Calculated properties

[r2SCAN] Ge dangling bond back-bonded to three Si atoms near the SiO2/relaxed Si0.75Ge0.25(001) interface, 0.5 Å into the Si0.75Ge0.25 from interface 2, total charge 0, reaction: Ge• + NH3 → Ge-NH2 + H (remark: one path at one site in one model; the bonds that change differ from those named; the released atom ends up bonded, not free; the products have a lower arrangement; not checked against measurements): FS energy referenced to the separated reactants, neutral dangling bond and gas-phase NH3 = 1.19 eV
[LC-ωPBE] •Si≡C3 defect near the Al2O3/4H-SiC(0001) interface, 0.8 Å into the 4H-SiC from interface 1, the Si face, (0001), of 4H-SiC against Al2O3, total charge 0, reaction: Si• + NH3 → Si-NH2 + H (remark: one path at one site in one model; an end point may not be fully relaxed; not checked against measurements): FS energy referenced to the separated reactants, neutral dangling bond and gas-phase NH3 = -0.26 eV
[LC-ωPBE] a Si dangling bond (backed by three Si) near the interface of HfO2 on Si(001), 0.6 Å into the Si from interface 1, the upper (001) face of Si against HfO2, total charge 0, reaction: Si• + NH3 → Si-NH2 + H (remark: one path at one site in one model; the bonds that change differ from those named; the released atom ends up bonded, not free; the products have a lower arrangement; not checked against measurements): FS energy referenced to the separated reactants, neutral dangling bond and gas-phase NH3 = 0.73 eV